DFT results

Task: estimate the r²SCAN+rVV10 result for BaCaZnTe3 (Cmcm).
Answer: single-crystal elastic constant C11 69.7 GPa, single-crystal elastic constant C12 26.1 GPa, single-crystal elastic constant C13 13.5 GPa, single-crystal elastic constant C22 50.2 GPa, single-crystal elastic constant C23 17.2 GPa and single-crystal elastic constant C33 52.5 GPa

Task: estimate the r2SCAN meta-GGA result for PdCuAl2 (P4/mmm).
Answer: single-crystal elastic constant C11 263 GPa, single-crystal elastic constant C12 62.1 GPa, single-crystal elastic constant C13 141 GPa, single-crystal elastic constant C33 183 GPa, single-crystal elastic constant C44 108 GPa and single-crystal elastic constant C66 27.6 GPa

Q: What does r²SCAN+rVV10 give for monoclinic Ga2Se2Te (Cc, monoclinic)?
A: The single-crystal elastic constant C44 is 19.6 GPa, the single-crystal elastic constant C55 is 19.3 GPa, the single-crystal elastic constant C66 is 17.1 GPa, the single-crystal elastic constant C15 is -1.4 GPa, the single-crystal elastic constant C25 is -0.7 GPa and the single-crystal elastic constant C35 is -1.4 GPa.

Task: estimate the r2SCAN meta-GGA result for orthorhombic Sc2SnY (Cmcm, orthorhombic).
Answer: single-crystal elastic constant C11 101 GPa, single-crystal elastic constant C12 36.0 GPa, single-crystal elastic constant C13 50.3 GPa, single-crystal elastic constant C22 136 GPa, single-crystal elastic constant C23 43.0 GPa and single-crystal elastic constant C33 93.3 GPa